PBEsol ΔSCF on r2SCAN+rVV10 geometries gives a P atom (in ClOP; bonded to O and Cl, and to 2 O of the surface) of the adsorbed product of the step O-H* + O-POCl2* → (O)2POCl* + HCl (earlier: POCl3 binds at O-H and loses Cl as HCl) on amorphous SiO$_2$ surface at a coverage of 4.1 OH per nm² (adsorbed at a surface density of 0.69 × 10¹⁴ per cm²) (remark: its lab check passed, but had no case like this; one small patch, and a learned potential made the glass; the surface is metastable, as it has a lower form; the product may have lower forms) a P 2p3/2 binding energy (referenced to the vacuum level of the adsorbate-free surface, calibrated to one measured line) of 140.37 eV.